Simulation summary

Within r2SCAN, La$_{2}$Si$_{2}$As$_{2}$P$_{3}$H (space group P2$_{1}$, monoclinic) is found to have an energy of formation of -0.84 eV per atom.
Within r²SCANh, Na3Li2Cu3Ti4O12 (space group C2/m) is found to have an energy of formation of -2.48 eV per atom.
A15 Mo$_{3}$Si (space group Pm$\bar{3}$n, cubic) was studied in r2SCAN, where its energy of formation equals -0.33 eV per atom. Experimentally, it has a formation enthalpy of -116.5 kJ/mol (cubic).
Ir$_{2}$SnBaO$_{6}$ (space group P6$_{3}$/m, hexagonal) was studied in HSE06, where its energy of formation equals -1.46 eV per atom.
SnAuHgRbTe$_{4}$ (space group C2, monoclinic) was studied in r2SCAN, where its energy of formation equals -0.45 eV per atom.
NbTiInO$_{6}$ (space group P4$_{2}$nm, tetragonal) was studied in r2SCAN, where its energy of formation equals -2.74 eV per atom.
TaTi$_{5}$Hf$_{5}$CoCa$_{4}$O$_{28}$ (space group P1, triclinic) was studied in r²SCAN+rVV10, where its energy of formation equals -3.46 eV per atom.
Within r2SCAN, La6AgIn3Se14 (space group P3) is found to have an energy of formation of -1.69 eV per atom.
Within r2SCAN, Nb$_{9}$TaO (space group P4/mmm, tetragonal) is found to have an energy of formation of -0.28 eV per atom.
Within r2SCAN, YIrH6 (space group F-43m) is found to have an energy of formation of -0.59 eV per atom.
Be$_{3}$CuPd$_{2}$ (space group P4/mmm, tetragonal) was studied in r2SCAN, where its energy of formation equals -0.41 eV per atom.
Within r2SCAN, Mg$_{9}$Sr$_{8}$Na$_{7}$ (space group P$\bar{3}$m1, trigonal) is found to have an energy of formation of -0.04 eV per atom.
HgCd2 (space group P63/mmc) was studied in r²SCAN+rVV10, where its energy of formation equals 0.03 eV per atom.
W2SiS6 (space group P-3m1) was studied in r²SCAN+rVV10, where its energy of formation equals -0.82 eV per atom.
GeF$_{4}$ (space group I4/mmm, tetragonal) was studied in optB86b-vdW, where its energy of formation equals -2.38 eV per atom.
Mg3MoN4 (space group I-42m) was studied in HSE06, where its energy of formation equals -0.80 eV per atom.
Cs4FeIrO6 (space group No. 5) was studied in r²SCAN+U, where its energy of formation equals -1.45 eV per atom.
Ru$_{3}$Ti$_{3}$SiP$_{2}$ (space group P$\bar{6}$2m, hexagonal) was studied in r²SCAN+rVV10, where its energy of formation equals -1.08 eV per atom.
Within r²SCAN+U, Pt$_{3}$ZnCu$_{4}$O$_{8}$ (space group C2/m, monoclinic) is found to have an energy of formation of -0.83 eV per atom.
chalcopyrite MgSiP$_{2}$ was studied in r2SCAN, where its energy of formation equals -0.53 eV per atom.
Within r²SCAN+rVV10, Cd$_{4}$Sb$_{3}$As (space group P2$_{1}$, monoclinic) is found to have an energy of formation of -0.09 eV per atom.
Na2ScIn3Te6 (space group No. 164) was studied in r²SCAN+rVV10, where its energy of formation equals -0.84 eV per atom.
GeSb$_{4}$Te$_{4}$ (space group P$\bar{3}$m1, trigonal) was studied in r²SCAN+D4, where its energy of formation equals -0.07 eV per atom.
Within r2SCAN, Bi$_{3}$SbAs$_{2}$ (space group Cm, monoclinic) (ISPIN = 1) is found to have an energy of formation of -0.02 eV per atom.